Computed values

## amorphous SiO2 with 4.1 Si-CH3 per nm², C atom (in a molecule with no bond to the surface; bonded to 3 H and O; one of 3 alike) of intact adsorbed SiPh(OMe)3, coverage 0.69 per nm²
HSE06 ΔSCF on r2SCAN+rVV10 geometries results
remark: its lab check passed, but had no case like this; one small patch, and a learned potential made the glass
core-level C 1s binding energy (from the vacuum level of the adsorbate-free surface, calibrated to one measured line): 291.50 eV